DFT results

PBEsol gives BeZn4S2Se3 (R3m, rhombohedral) a harmonic average of the effective mass of holes over crystal directions of 0.331 m_e.
SG4 gives CsNaSn2Cl6 (R3) a harmonic average of the effective mass of holes over crystal directions of 1.113 m_e.
r2SCAN predicts that Ca3SrTa2O9 (P63/m, hexagonal) has a harmonic average of the effective mass of holes over crystal directions of 2.770 m_e and a highest zone-center phonon frequency of the computed cell of 814.8 cm⁻¹.
PBEsol+U gives CsRbAg2BrCl3 (Cm, monoclinic) a harmonic average of the effective mass of holes over crystal directions of 1.851 m_e.
r2SCAN gives K2Sn2TeSe5 (P1, triclinic) a harmonic average of the effective mass of holes over crystal directions of 1.627 m_e.
r2SCAN gives Pb3ZnTe4 (C2/m) (remark: doubtful: the gap is so narrow that the bands may be inverted) a harmonic average of the effective mass of holes over crystal directions of 0.148 m_e.
vdW-DF-cx gives Sr2SCl2 (R-3m) a harmonic average of the effective mass of holes over crystal directions of 1.137 m_e, a Voigt–Reuss–Hill shear modulus of 11.50 GPa, a polycrystalline Young's modulus (Hill) of 28.77 GPa, a c11 of 56.44 GPa and a c12 of 14.54 GPa.
PBEsol+D3(BJ) predicts that Al4P3As (R3m) has a harmonic average of the effective mass of holes over crystal directions of 0.331 m_e.
PBEsol gives Ba2AlNbO6 (P4/mmm, tetragonal) (remark: doubtful) a harmonic average of the effective mass of holes over crystal directions of 1.486 m_e.
MS-PBEl gives LiVOsPb (F-43m, cubic) a harmonic average of the effective mass of holes over crystal directions of 0.527 m_e.
PBEsol predicts that Ga2Al2As3Sb (C2, monoclinic) has a harmonic average of the effective mass of holes over crystal directions of 0.139 m_e, a Voigt–Reuss–Hill shear modulus of 37.77 GPa, a polycrystalline Young's modulus (Hill) of 95.02 GPa, a νH of 0.258 and a Vickers hardness predicted by an empirical model of 5.703 GPa.
mTASK gives CsLiHgTe2 (I-4m2, tetragonal) (remark: doubtful) a harmonic average of the effective mass of holes over crystal directions of 0.534 m_e.
mBJ predicts that Li2SnO3 (Cmc21) has a harmonic average of the effective mass of holes over crystal directions of 2.027 m_e.
MS-B86bl predicts that InAl4Sb2P3 (Cm, monoclinic) (remark: doubtful) has a harmonic average of the effective mass of holes over crystal directions of 0.373 m_e.
PBEsol predicts that CsBe4P3 (P4/mmm, tetragonal) has a harmonic average of the effective mass of holes over crystal directions of 0.290 m_e, a Voigt–Reuss–Hill shear modulus of 44.24 GPa, a polycrystalline Young's modulus (Hill) of 105.3 GPa, a c11 of 153.8 GPa and a c12 of 8.84 GPa.
r2SCAN+D4 gives CsGaAsH (P3m1, trigonal) (remark: doubtful) a harmonic average of the effective mass of holes over crystal directions of 0.232 m_e.
LDA gives KNa2As (Pmmn, orthorhombic) (remark: doubtful: the gap is so narrow that the bands may be inverted) a harmonic average of the effective mass of holes over crystal directions of 0.191 m_e.
vdW-DF3-opt2 gives SrCa2F6 (P-31m) (remark: doubtful) a harmonic average of the effective mass of holes over crystal directions of 3.572 m_e.
PBEsol gives Ga6AlN7 (I-4m2) a harmonic average of the effective mass of holes over crystal directions of 0.441 m_e, a Voigt–Reuss–Hill shear modulus of 107.3 GPa, a polycrystalline Young's modulus (Hill) of 270.9 GPa, a c11 of 366.4 GPa and a c12 of 56.14 GPa.
LDA gives Sr2CdO3 (I4/mmm, tetragonal) (remark: doubtful) a harmonic average of the effective mass of holes over crystal directions of 1.160 m_e.
HSEsol gives TiCrSi3C5 (P3m1, trigonal) (remark: doubtful) a harmonic average of the effective mass of holes over crystal directions of 0.776 m_e.
MGGAC gives CsPbSb (P63mc) a harmonic average of the effective mass of holes over crystal directions of 0.428 m_e.
HSE06 predicts that Pb3PtS7Te (R3m, rhombohedral) (remark: doubtful) has a harmonic average of the effective mass of holes over crystal directions of 0.887 m_e.
TASK predicts that SnPb4Se2Te3 (R3m, rhombohedral) has a harmonic average of the effective mass of holes over crystal directions of 0.172 m_e.
vdW-DF3-opt2 gives RbNa2AgSO (Pmn21, orthorhombic) a harmonic average of the effective mass of holes over crystal directions of 2.160 m_e.
r2SCAN+rVV10 predicts that Mg3CdZn2Se6 (P1) has a harmonic average of the effective mass of holes over crystal directions of 0.405 m_e and an enthalpy of mixing ΔH_mix from the Cc end members Mg2ZnSe3 and Cd2ZnSe3 of 0.287 meV per atom.
PBEsol predicts that Rb2InBiCl6 (R3, rhombohedral) has a harmonic average of the effective mass of holes over crystal directions of 0.291 m_e, a Voigt–Reuss–Hill shear modulus of 5.02 GPa, a polycrystalline Young's modulus (Hill) of 13.67 GPa, a c11 of 27.02 GPa and a c12 of 17.11 GPa.
r2SCAN+SOC gives CdZn3SeTe2S (Pm) a harmonic average of the effective mass of holes over crystal directions of 0.217 m_e and an enthalpy of mixing ΔH_mix from the Amm2 end members CdZn3SeTe3 and CdZn3SeS3 of 24.70 meV per atom.
PBEsol gives Rb4MgP2 (R-3m, rhombohedral) a harmonic average of the effective mass of holes over crystal directions of 2.119 m_e, a Voigt–Reuss–Hill shear modulus of 6.77 GPa, a polycrystalline Young's modulus (Hill) of 17.65 GPa, a c11 of 25.98 GPa and a c12 of 9.80 GPa.
AK13 predicts that Cd2Zn2STe3 (Amm2, orthorhombic) has a harmonic average of the effective mass of holes over crystal directions of 0.362 m_e.
r2SCAN gives Cd2Zn5S5Te2 (R3m, rhombohedral) a harmonic average of the effective mass of holes over crystal directions of 0.322 m_e.
PBEsol predicts that CsKP2O4 (C2, monoclinic) (remark: doubtful) has a harmonic average of the effective mass of holes over crystal directions of 4.250 m_e.